Task: estimate the PBEsol result for a slab cut parallel to the (110) plane of ordered W0.5Mo0.5Pt2 (~8 Å thick, outermost Mo replaced by V).
Answer: density of electronic states g(E) within roughly 0.2 eV on either side of the Fermi level 0.974 states/eV per atom

Task: estimate the TASK result for a (100) slab of CaPdZn2Ge [Imm2] (film thickness 8.3 Å) (remark: doubtful).
Answer: density of electronic states g(E) within roughly 0.2 eV on either side of the Fermi level 0.311 states/eV per atom

Task: estimate the LDA result for a slab cut parallel to the (110) plane of MoNi2Zn (~7 Å thick, outermost Mo replaced by Ti).
Answer: density of electronic states g(E) within roughly 0.2 eV on either side of the Fermi level 0.818 states/eV per atom

Q: What does PBEsol give for a slab cut parallel to the (001) plane of BaY3Ru (film thickness ~13 Å, plane indexed on the ordered lattice, Sr replacing the outermost Ba atoms)?
A: The density of electronic states g(E) within roughly 0.2 eV on either side of the Fermi level is 0.954 states/eV per atom, the electron spin polarization in an energy window around E_F is 8.12 % and the maximum spin magnetic moment on a single atom is 0.058 μB.

Task: estimate the PBEsol result for a slab cut parallel to the (001) plane of NiCu (~12 Å thick, outermost Cu replaced by Mn).
Answer: density of electronic states g(E) within roughly 0.2 eV on either side of the Fermi level 0.994 states/eV per atom, electron spin polarization in an energy window around E_F -32.49 % and maximum spin magnetic moment on a single atom 3.796 μB

Q: What does r²SCAN give for the (11-20) surface of Ni2AuSn2 [P3m1] (4.3 Å film)?
A: The density of electronic states g(E) within roughly 0.2 eV on either side of the Fermi level is 0.703 states/eV per atom.

Task: estimate the v2-sregTM result for the (110) surface of MgSc2Ir [Fm-3m] (9.4 Å film).
Answer: density of electronic states g(E) within roughly 0.2 eV on either side of the Fermi level 0.994 states/eV per atom

Q: What does LDA give for the (111) surface of CaTl3 [Pm-3m] (22.0 Å film)?
A: The density of electronic states g(E) within roughly 0.2 eV on either side of the Fermi level is 0.608 states/eV per atom.

Task: estimate the r²SCAN result for a slab cut parallel to the (10-10) plane of CoPt (~9 Å thick, outermost Pt replaced by Al).
Answer: density of electronic states g(E) within roughly 0.2 eV on either side of the Fermi level 0.741 states/eV per atom, electron spin polarization in an energy window around E_F -51.07 % and maximum spin magnetic moment on a single atom 2.134 μB

Q: What does LDA give for Mg3ZnAl [C2/m]?
A: The density of electronic states g(E) within roughly 0.2 eV on either side of the Fermi level is 0.312 states/eV per atom.

Q: What does HSE06 give for a (10-10) slab of Zr3PtNi2Zn3 [P-62m] (film thickness 6.0 Å)?
A: The density of electronic states g(E) within roughly 0.2 eV on either side of the Fermi level is 0.693 states/eV per atom.

Task: estimate the MS-B86bl result for MgAl2B6 [P6/mmm].
Answer: density of electronic states g(E) within roughly 0.2 eV on either side of the Fermi level 0.088 states/eV per atom